Calculated properties

Crystal & Case & Method & Remark & Result \\
\hline
Ir(acac)(CO)2 adsorbed on Si-terminated IrSi(011) (axes b < a < c) & acac: acetylacetonate & detailed balance with unit sticking on optB88-vdW//rev-vdW-DF2 & the same calculation in rev-vdW-DF2 missed its lab check on binding energies & log10 of the thermal desorption rate constant k$_{des}$ in s⁻¹ at 200 °C -8.8; log10 of the thermal desorption rate constant k$_{des}$ in s⁻¹ at 300 °C -4.0; log10 of the thermal desorption rate constant k$_{des}$ in s⁻¹ at 400 °C -0.6 \\
K + As system (two neutral atoms in free space) & lowest electronic state found, relative to the separated-atom limit & scalar-relativistic CCSD(T) & not checked against measurements & pair interaction energy at an interatomic distance of 0.9 Å 169.8 eV; pair interaction energy at an interatomic distance of 1 Å 113.4 eV; pair interaction energy at an interatomic distance of 1.1 Å 75.34 eV; pair interaction energy at an interatomic distance of 1.2 Å 49.98 eV; pair interaction energy at an interatomic distance of 1.3 Å 33.34 eV; pair interaction energy at an interatomic distance of 1.4 Å 22.48 eV \\
an adlayer of atomic P on Si-terminated PtSi(011) (axes b < a < c) & 1.58 nm² cell & optB88-vdW//rev-vdW-DF2 & not checked against measurements & average formation energy per adsorbate with respect to PH$_{3}$ and H$_{2}$ gases, 0.6 adsorbates/nm² -0.19 eV; average formation energy per adsorbate with respect to PH$_{3}$ and H$_{2}$ gases, 2.5 adsorbates/nm² -0.49 eV; average formation energy per adsorbate with respect to PH$_{3}$ and H$_{2}$ gases, 5.1 adsorbates/nm² -0.48 eV; average formation energy per adsorbate with respect to PH$_{3}$ and H$_{2}$ gases, 7.6 adsorbates/nm² -0.51 eV; average formation energy per adsorbate with respect to PH$_{3}$ and H$_{2}$ gases, 10.1 adsorbates/nm² -0.46 eV \\
amorphous mixed oxide of indium, gallium and zinc in the atomic proportions 2:1:2 & O atom (bonded to 3 In and 1 Zn; 3.77 Å from the defect) at interstitial H (charge -1; as a hydroxyl; nearest metals In at 2.6 Å, In at 2.6 Å, Zn at 2.7 Å, Zn at 2.8 Å and Zn at 3.0 Å) & DFT (r2SCAN) & not checked against measurements; a learned potential made the glass; it may ionize in a larger cell; metals trap two of the electrons, and in HSE06 such forms are almost never as stable as charge +1; includes a lasting rearrangement of the glass; without the cell's charged background, about 0.2 eV higher per unit of positive charge; with the core hole its sign may differ & initial-state oxygen 1s core-electron binding energy minus its mean value in the film without defects 0.26 eV; initial-state O 1s core-level binding energy shift relative to the same atom in the defect-free structure 0.11 eV \\
wurtzite GaN with Sc on 33.3% of the cation sites & (0001) film at 0% biaxial strain, one quasi-random Ga32Sc16N48 cell, single domain & r2SCAN+rVV10 & - & electronic (clamped-ion) part of the piezoelectric coefficient e33 -0.88 C m⁻²; internal-strain part of the piezoelectric stress constant e33 2.63 C m⁻²; clamped-ion component C33 of the elastic tensor 359 GPa \\
pristine amorphous InGaZnO$_{4}$ & etch step CF3I(g) → CF3 (on 1 O) + I (on 2 Zn) (CF3I breaking its C-I bond), computational cell spanning 1.16 nm² in the surface plane & rev-vdW-DF2//r2SCAN+rVV10 & not checked against measurements; one patch of a glass that a learned potential made & adsorption energy ΔE$_{ads}$ of the unreacted species (more negative = more strongly bound) -0.92 eV; energy of reaction (infinitely separated reactants to product) -2.60 eV \\
SiH$_{2}$CH$_{3}$* dissociation to CH$_{3}$* + SiH$_{2}$* on NiSi$_{2}$(111)-Si & - & harmonic transition-state theory on rev-vdW-DF2 & this method missed its lab check on barriers & log10 of the forward rate coefficient in s⁻¹ at 200 °C -1.9; log10 of the forward rate coefficient in s⁻¹ at 300 °C 0.5; log10 of the forward rate coefficient in s⁻¹ at 400 °C 2.2; log10 of the backward rate constant in site⁻¹ s⁻¹ at 300 °C and unit coverages 0.4 \\
single Ga atom on free-standing graphene with a mono-H-terminated divacancy (4 rim atoms, one H each) & - & r2SCAN+rVV10 & this method missed its lab check & maximum binding energy over all sites, relative to the free atom (positive = bound) 1.20 eV; relative energy of the permeation transition state (reference: isolated atom) 0.77 eV; formation energy at the most stable site, referenced to bulk Ga 1.83 eV; transition-state energy for passing through the sheet, relative to bulk Ga 3.80 eV; relative energy of the deepest site (zero: adatom on pristine sheet) -0.22 eV; ΔE$_{TS}$ for passing through the sheet (ref. adatom on pristine sheet) 1.75 eV \\
β-Si$_{3}$N$_{4}$(0001) (6.0 NH$_{2}$/nm², 6.0 NH/nm²) & C atom (in C3H7Cl2Si; bonded to 3 H and C) of the adsorbed product of the step N-H* + Si(nPr)Cl3 → N-Si(nPr)Cl2* + HCl, adsorption density 0.67 nm⁻² & r2SCAN ΔSCF on r2SCAN+rVV10 geometries & not checked against measurements; the product may have lower forms & core-level C 1s binding-energy shift (relative to C bonded to 3 H and C in gaseous Si(nPr)Cl3) -1.58 eV; initial-state part of the C 1s shift (relative to C bonded to 3 H and C in gaseous Si(nPr)Cl3) -0.66 eV; final-state (screening) part of the C 1s shift (relative to C bonded to 3 H and C in gaseous Si(nPr)Cl3) -0.92 eV \\
gas-phase oxidative addition of SiH$_{2}$Cl$_{2}$ to Ir(CH$_{2}$CHCH$_{2}$)(CO)$_{3}$ to form Ir(CH$_{2}$CHCH$_{2}$)(SiH$_{2}$Cl)Cl(CO)$_{3}$ & - & ωB97X-D3(BJ) & - & Hirshfeld atomic charge on iridium in reactant 1 0.07 e; length of the reacting Si–Cl bond in the second reactant 2.04 Å; Mayer bond order of the reacting Si-Cl bond in the second reactant 1.18; Hirshfeld atomic charge q(Si) in the second reactant 0.35 e \\
gas-phase dissociation SiCl2(NCMe) → SiCl2 + MeCN & NCMe: acetonitrile & r2SCAN-D4//ωB97X-D3(BJ) & not checked against measurements & bond dissociation energy at 0 K 0.51 eV \\
amorphous mixed oxide of indium, gallium and zinc in the atomic proportions 2:2:1 & O atom (bonded to 1 In, 1 Ga and 1 Zn; 2.95 Å from the defect) at interstitial H (charge -1; as a hydroxyl; nearest metals Zn at 2.2 Å, In at 2.5 Å, In at 2.6 Å, Ga at 2.7 Å and Zn at 2.7 Å) & HSE06 on r2SCAN geometries & such values missed their lab check; a learned potential made the glass; metals trap two of the electrons, and in HSE06 such forms are almost never as stable as charge +1; includes a lasting rearrangement of the glass & ¹⁷O quadrupolar coupling constant C_Q 4.60 MHz \\